Computed values

the gas-phase abstraction Cu(iPr-amd) + O → Cu(CH3CH(CH3)NC(CH3)NC(CH3)CH3) + OH, iPr-amd: N,N'-diisopropylacetamidinate by ωB97M-V//ωB97X-D3(BJ) (remark: this method missed its lab check on transition metals' reaction enthalpies) => reaction enthalpy at 298 K -86.7 kJ/mol, Gibbs energy of reaction at 100 °C and 1 bar -96.5 kJ/mol, Gibbs energy of reaction at 200 °C and 1 bar -99.9 kJ/mol, Gibbs energy of reaction at 300 °C and 1 bar -103.4 kJ/mol, Gibbs energy of reaction at 400 °C and 1 bar -107.1 kJ/mol